Computed values

Task: estimate the r2SCAN+rVV10 result for the etch step (*Ge)SiF3 + F(g) → *Ge• + SiF4(g) (F• breaking the last Si-Ge back bond, from the Si side; once the site has reacted with 2 F2) on Si0.5Ge0.5(100)-(2×1) with one F per dimer atom (at a site where one Si atom starts bonded to F at 1.56, F at 1.59, F at 1.59, Ge at 2.36 Å, 1.22 nm² cell) (remark: this method missed its lab check on barriers; its electronic state is in doubt; no saddle was found; one random arrangement of the alloy; semilocal DFT tends to lower or remove radicals' barriers).
Answer: overall barrier including desorption (largest rise from any state to a later one) 0.59 eV

Task: estimate the PBEsol result for fcc copper (remark: not checked against measurements).
Answer: Drude plasma frequency squared, (ħω_p,D)² 82.4 eV²

Q: What does ωB97M-V//r2SCAN+rVV10 give for the etch step (*Si)2SiF2 + F2(g) → (*Si)SiF3 + *SiF (F2 breaking the Si-Si back bond; once the site has reacted with 1 F2) on F-terminated Si(100)-(2×1), one F per dimer atom (1.18 nm² cell) (remark: not checked against measurements)?
A: The reaction energy with the separated reactants as the zero of energy is -7.68 eV and the ΔE (separated reactants → product, best site) is -8.00 eV.

Task: estimate the RPBE//rev-vdW-DF2 result for the reaction AlH(N(CH3)2)* → AlH* + N(CH3)2* on Mo(110) (remark: this method puts whole depositions too far uphill; a bond is so stretched that an adsorbate may be little more than its pieces).
Answer: surface reaction energy ΔE, each adsorbate in its own cell 0.08 eV

Q: What does RPBE//r2SCAN+rVV10 give for the ligand transfer F* + SiCl4 → Cl* + SiFCl3, which hands Cl to a top Ga atom (originally bonded to 3 F and 2 O; already with 1 Cl in place of as many F) on fluorinated β-Ga2O3 (010) surface with an F coverage of 11.6 nm⁻² (1.37 nm² cell) (remark: r2SCAN+rVV10 missed its lab check on barriers; a lower path may exist; the surface is metastable, as it has a lower form)?
A: The activation energy from the adsorbed state is 1.11 eV, the transition-state energy relative to the separated reactants is 1.77 eV, the reverse barrier from the adsorbed products is 1.61 eV and the overall barrier including desorption (largest rise from any state to a later one) is 1.77 eV.

Q: What does transition-state theory on rev-vdW-DF2//r2SCAN+rVV10 give for tetrakis(tert-butoxo)hafnium adsorbed on a full inhibitor layer of (dimethylamino)trimethylsilane (bound by SiMe3(NMe2) → SiC5H14N* + ½ H2; 1.9 per nm²), less one molecule per cell, on clean Ru(0001) surface (1.57 nm² cell, gas at 10 Pa) (remark: not checked against measurements; the inhibitors move aside, over an unknown barrier; with estimated vibrations)?
A: The log10 of the equilibrium fractional coverage by the intact molecule at 250 °C, ignoring reactions is -8.6.

Q: What does transition-state theory on HSE06-D3(BJ)//r2SCAN+rVV10 with a ωB97M-V cluster correction give for the etch step (*O)3Si(OCH3) + HF(g) → (*O)3SiF + CH3OH(g) (HF replacing OCH3) on SiO2(101) surface in the α-cristobalite phase with a silanol number of 4.9 OH/nm² (single silanols) (1.63 nm² cell) (remark: r2SCAN+rVV10 missed its lab check on barriers)?
A: The log₁₀ of the barrier-crossing rate (s⁻¹ per free site) from the gas phase at 250 °C and 1 Torr is -3.4, the log₁₀ of the barrier-crossing rate (s⁻¹ per free site) from the gas phase at 600 °C and 1 Torr is -1.2, the log10 of the rate constant in s⁻¹ for reaction from the adsorbed state at 25 °C is -7.7, the log10 of the rate constant in s⁻¹ for reaction from the adsorbed state at 250 °C is 0.9 and the log10 of the rate constant in s⁻¹ for reaction from the adsorbed state at 600 °C is 5.5.

Task: estimate the transition-state theory on HSE06-D3(BJ)//r2SCAN+rVV10 result for bis(cyclopentadienyl)ruthenium adsorbed on a full inhibitor layer of acetylacetone (enol) (bound by Hacac + NH2* → C5H7O2* + NH3; 3.4 per nm²) on amorphous Si3N4, surface groups: 4.3 NH2/nm² + 4.3 NH/nm² (1.16 nm² cell) (remark: not checked against measurements; one patch of a glass that a learned potential made; the slab has a lower form; with estimated vibrations).
Answer: Arrhenius activation energy of molecular desorption at 250 °C 0.51 eV, log10 of the rate coefficient for molecular desorption in s⁻¹ at 150 °C 10.2, log10 of the rate coefficient for molecular desorption in s⁻¹ at 250 °C 11.4 and log10 of the rate coefficient for molecular desorption in s⁻¹ at 350 °C 12.2

Task: estimate the r2SCAN+rVV10 result for a free-standing (010) film of 6 cation layers cut from monoclinic (P21/c) Hf0.5Zr0.5O2 (Hf and Zr in alternate planes, with 3 H2O taken up on each face per 27 Å² cell) (remark: this method missed its lab check).
Answer: surface formation energy (mean of both faces, relative to the crystal and free H2O at 0 K) -0.60 J m-2 and total-energy change on adsorption per H2O added to the pristine slab (negative if stabilizing) -1.263 eV

Task: estimate the B2GP-PLYP-D3(BJ)//ωB97X-D3(BJ) result for the gas-phase dissociation Si(nBu)F3 → SiF3 + nBu (remark: not checked against measurements).
Answer: dissociation energy at 0 K 4.15 eV

Task: estimate the RPBE result for missing O atom near the interface of amorphous HfO2 with amorphous Al2O3 (0.9 Å into the amorphous Al2O3 from interface 1, total charge 0, reaction: the O vacancy + H2 → 2 H on its cations) (remark: one path at one site in one model; the products have a lower arrangement; not checked against measurements).
Answer: back-reaction barrier, Eb,rev 1.01 eV and energy of reaction (final minus initial state) -0.80 eV

Task: estimate the r2SCAN on r2SCAN+rVV10 geometries result for free-standing Al2O3(100) (θ parent phase, C2/m, thickness of 8 cation layers) (indexed on a 11.8 × 2.9 × 5.6 Å cell, bare) (remark: not checked against measurements).
Answer: surface formation energy (mean of both faces) 0.80 J m-2, energy relative to the bulk α (corundum, R-3c) phase 155.8 meV per cation, energy of the crystal that it was cut from relative to the bulk α (corundum, R-3c) phase 54.6 meV per cation and magnitude of the vacuum-level step across the film 0.00 eV

Task: estimate the one-shot HSE06 on r2SCAN+rVV10 orbitals and geometries result for the 6-cation-layer unsupported (001) slab of anatase TiO2 (space group I41/amd) (2×2 cell, with 3 × (O replaced by 2 F) on each face per 57 Å² cell) (remark: not checked against measurements; one-shot gaps come out too wide in this compound; the k-mesh can miss a band edge).
Answer: Eea relative to the bulk conduction-band edge (mean of both sides) 5.62 eV

Task: estimate the r2SCAN on r2SCAN+rVV10 geometries result for an N atom (bonded to 2 C and Si) of intact adsorbed SiH2(NMe2)2 on bare NiAl(110) (coverage 1.08 per nm²).
Answer: Bader atomic charge q(N) in the electronic ground state -1.57 e

Task: estimate the r2SCAN+rVV10 result for amorphous HfO2 after F-for-OH substitution at 3.3 nm⁻², from an initial OH coverage of 6.7 nm⁻² (1.20 nm² cell) (remark: a rebuilt layer, which a real surface needn't reach; from a provisional projection; one patch of a glass that a learned potential made).
Answer: avg. ICOHP (Hf–O back bonds, intact), before modification, surface Hf binding 2 added F -5.00 eV and bond-averaged ICOHP for intact back bonds from surface Hf with 2 added F to neighboring O, after modification -5.07 eV

Task: estimate the HISS result for one F atom replacing one O atom in amorphous Ga-Zn oxide (Ga:Zn atomic ratio 2:1) (at an O site originally bonded to Ga at 1.80 Å, Ga at 1.84 Å, Zn at 2.13 Å, Fermi level at the conduction band minimum, against ½F2 and ½O2) (remark: a learned potential made the glass; not checked against measurements; one site in one model; the ion has left its site, so it's more like an interstitial near a neutral vacancy).
Answer: formation energy in charge state -1 -0.47 eV